formula & space group & method & remark & result & lab value \\
\hline
Be2GaAsTe2 & P3m1 & r2SCAN & - & D_calc 5.09 g/cm³; cohesive energy (E_coh) 3.42 eV atom⁻¹ & - \\
Lu2KPS2 & R-3m & r2SCAN+rVV10 & - & heat of formation -2.0 eV atom⁻¹ & - \\
AgNa2Cl3 & I4/mmm & HSE06 & - & calculated energy band gap 3.5 eV & - \\
BaSr2O4 & Immm & r2SCAN & - & total magnetic moment per atom 0.0 μB per atom & - \\
BeSrLi2F6 & F222 & HSE06 & - & heat of formation -3.4 eV atom⁻¹ & - \\
PdRb2I5 & Cmmm & r2SCAN+rVV10 & - & heat of formation -1.0 eV atom⁻¹ & - \\
Mn2LiN2 & Pc & r2SCAN & the magnetic order is undecided & total magnetic moment per atom 0.0 μB per atom & - \\
NiSe & R3m & PBE & - & heat of formation -0.3 eV atom⁻¹ & NiSe (phase not stated): formation enthalpy -74.9 kJ/mol, or -0.388 eV/atom (298 K) \\
PtBa2H6 & Cmce & r2SCAN & - & QTAIM atomic charge q(H) -0.47 e & - \\
FeBrF & C2/m & r2SCAN+rVV10 & - & V/N 18 A^3/atom & - \\
defect chalcopyrite In2HgTe4 & I-4 & PBE & - & total magnetic moment per atom 0.0 μB per atom & - \\
NiCo2Ta2Si & Ama2 & r2SCAN & - & heat of formation -0.4 eV atom⁻¹ & - \\